Within r²SCAN-D4//ωB97X-D3(BJ), the process C$_3$F$_6$(g) + e⁻ → CF$_3$CFCF⁺(g, rearranged) + F(g) + 2e⁻ (parent molecule: hexafluoropropene) is found to have a thermochemical threshold energy at 0 K of 12.59 eV.
Within r²SCAN-D4//ωB97X-D3(BJ), the gas-phase dissociative ionization e⁻ + W(NtBu)2(NMe2) → W(NtBu)2⁺ + NMe2 + 2 e⁻ (remark: not checked against measurements) is found to have a thermochemical threshold energy at 0 K of 10.30 eV.
the gas-phase dissociative ionization e⁻ + FeCp(OH) → FeCp + OH⁺ + 2 e⁻ was studied in ωB97M-V//ωB97X-D3(BJ) (remark: not checked against measurements; a ground state's spin is unsure), where its thermochemical threshold energy at 0 K equals 17.60 eV.
Within B2GP-PLYP-D3(BJ)//ωB97X-D3(BJ), the gas-phase ion-pair formation e⁻ + Ta(NEtMe)2 → Ta(NEtMe)⁻ + NEtMe⁺ (rearranged) + e⁻ (remark: not checked against measurements) is found to have a thermochemical threshold energy at 0 K of 9.20 eV.
Within ωB97M-V//ωB97X-D3(BJ), e + MgFCl → F + MgCl+ + 2e (dissociative ionization, gas phase) (remark: not checked against measurements) is found to have a thermochemical threshold energy at 0 K of 13.62 eV.
Within r²SCAN-D4//ωB97X-D3(BJ), the gas-phase dissociative ionization e⁻ + LaH(OMe)2 → LaH(OMe)⁺ + OCH3 + 2 e⁻ (remark: not checked against measurements) is found to have a thermochemical threshold energy at 0 K of 9.70 eV.
Within ωB97M-V//ωB97X-D3(BJ), the gas-phase dissociative ionization e⁻ + PH2Et → PH2 + C2H5⁺ + 2 e⁻ (remark: not checked against measurements) is found to have a thermochemical threshold energy at 0 K of 10.96 eV.
Within PBE0-D3(BJ)//ωB97X-D3(BJ), the gas-phase dissociative electron attachment e⁻ + SH(OMe) → S(OMe)⁻ + H (remark: not checked against measurements) is found to have a thermochemical threshold energy at 0 K of 1.58 eV.
Within CCSD(T)//ωB97X-D3(BJ), the gas-phase dissociative ionization e⁻ + SnMe3F → SnMe2F + CH3⁺ + 2 e⁻ (remark: not checked against measurements) is found to have a thermochemical threshold energy at 0 K of 12.82 eV.
the gas-phase dissociative electron attachment e⁻ + ReH → Re + H⁻ was studied in CCSD(T)//ωB97X-D3(BJ) (remark: not checked against measurements), where its thermochemical threshold energy at 0 K equals 1.29 eV.
Within r²SCAN-D4//ωB97X-D3(BJ), the gas-phase dissociative ionization e⁻ + SbO2Br → SbOBr⁺ + O + 2 e⁻ (remark: not checked against measurements) is found to have a thermochemical threshold energy at 0 K of 12.07 eV.
dissociative electron capture by YCl$_2$(NCO) in the gas phase giving YCl$_2$ + NCO⁻ was studied in CCSD(T)//ωB97X-D3(BJ) (remark: not checked against measurements), where its thermochemical threshold energy at 0 K equals 1.78 eV.